Calculated properties

gas-phase dissociative electron attachment e⁻ + AlCl2(OMe) → AlCl2 + OCH3⁻
functional: PBE0-D3(BJ)//ωB97X-D3(BJ)
remark: not checked against measurements
reaction threshold energy from thermochemistry at 0 K: 3.15 eV

non-crystalline In–Ga–Zn oxide with [In]:[Ga]:[Zn] = 4:2:3, Ga atom (neighbours O at 1.81, 1.82, 1.85 and 1.89 Å; nearest metal Ga at 2.99 Å; 2.25 Å from the defect) at interstitial H (charge 0; as H on metal; nearest metals In at 2.0 Å, In at 2.2 Å, Ga at 2.3 Å, In at 2.5 Å and In at 3.3 Å)
functional: r2SCAN meta-GGA
remark: a learned potential made the glass; this form is never the stable one in HSE06
Ns↑ − Ns↓ in the atom's PAW sphere: -0.002 electrons
spin-up minus spin-down p occupancy of the atom's PAW sphere: -0.005 electrons
d component of the site-projected spin magnetisation (PAW sphere): -0.001 electrons